DFT results

According to r2SCAN+rVV10, TiO2(110) (P42/mnm) on top of cubic Li2Se(110) has a work of separation per unit area of 0.431 J/m2, a minimum distance across the interface d_min of 1.98 Å and a dipole potential step across the interface of -0.141 eV. According to r2SCAN+rVV10, cubic ThN(100) on top of tetragonal Hf3Ge2(100) has a work of separation per unit area of 2.87 J/m2, a minimum distance across the interface d_min of 2.13 Å and an interfacial contact potential of -0.884 eV. According to r2SCAN with HSE06 band edges, a PbRe gate on ZrO2 (remark: a learned potential made the glass; doubtful) has a φ_Bp of 3.70 eV. According to r2SCAN+rVV10 with HSE06 band edges, a cubic Cu(110) contact to trigonal La2O2Se(0001) (remark: this method failed a lab check: a barrier's change between two metals on one substrate) has a φ_Bn of 1.28 eV and a φ_Bp of 1.98 eV. At the r2SCAN+rVV10 level, orthorhombic SrHfO3(001) on top of cubic CoAl2O4(110), coincidence cell 2 shows a work of separation per unit area of 2.91 J/m2, a minimum distance across the interface d_min of 1.83 Å and a dipole potential step across the interface of -1.39 eV. According to r2SCAN+rVV10 with HSE06 band edges, an orthorhombic Nb2C(100) contact to orthorhombic Na2PtO2(011) (remark: this method failed a lab check: a barrier's change between two metals on one substrate) has a φ_Bn of 0.931 eV and a φ_Bp of 2.26 eV. According to r2SCAN+rVV10 with HSE06 band edges, trigonal ZrS2(0001)/trigonal CaMg2Bi2(0001) has a valence-band edge of ZrS2 above that of CaMg2Bi2 of -1.73 eV and a conduction-band edge of ZrS2 above that of CaMg2Bi2 of -0.630 eV. At the r2SCAN+rVV10 level, cubic Al(111) on top of trigonal Mg4Nb2O9(0001) shows a minimum distance across the interface d_min of 1.85 Å and a dipole potential step across the interface of 1.14 eV.